Simulation summary

Formula & Space group & Method & Bulk modulus B0 [GPa] \\
\hline
tetragonal Au4Li & I4/m & GGA-PBEsol & 135 \\